First-principles data

Q: What does r²SCAN+U give for YMnF7 [P21/c, #14]?
A: The elastic modulus c46 is -19.8 GPa.

Q: What does r²SCAN+rVV10 give for KCaScCl6 [P-31c]?
A: The elastic modulus c11 is 40.9 GPa, the elastic modulus c12 is 22.9 GPa, the elastic modulus c13 is 13.4 GPa, the elastic modulus c33 is 16.8 GPa, the elastic modulus c44 is 9.8 GPa and the elastic modulus c15 is 4.5 GPa.